clean (100) surface of TiN, reaction Ru(tmm)(CO)3 → Ru(tmm)(CO)2* + CO* (Ru(tmm)(CO)3 = tricarbonyl(trimethylenemethane)ruthenium) at a full inhibitor layer of butylphosphonic acid (bound by BuPO3H2 → PC4H10O3* + ½ H2; 5.6 per nm²), 1.78 nm² surface unit cell, gas-phase pressure of 10 Pa by transition-state theory on rev-vdW-DF2//r2SCAN+rVV10 (remark: not checked against measurements; a surface atom is drawn up, over an unknown barrier; from a constrained structure, not a true saddle; its electronic state is in doubt; the final products' energy is unknown; with estimated vibrations) -> log10 of the net rate per site in s⁻¹ at 150 °C, ignoring competing reactions -129.0, log10 of the net rate per site in s⁻¹ at 250 °C, ignoring competing reactions -104.8, log10 of the net rate per site in s⁻¹ at 350 °C, ignoring competing reactions -88.3
bare ruthenium(0001), reaction RuO4 → RuO3* + O* at a full inhibitor layer of pivalic acid (bound by tBuCOOH → C5H9O2* + ½ H2; 3.8 per nm²), less one molecule per cell,, 1.57 nm² surface unit cell, gas-phase pressure of 10 Pa by transition-state theory on rev-vdW-DF2//r2SCAN+rVV10 (remark: not checked against measurements; an unconfirmed saddle; other bonds change too; with estimated vibrations) -> log10 of the net rate per site in s⁻¹ at 150 °C, ignoring competing reactions 4.3, log10 of the net rate per site in s⁻¹ at 250 °C, ignoring competing reactions 4.3, log10 of the net rate per site in s⁻¹ at 350 °C, ignoring competing reactions 4.2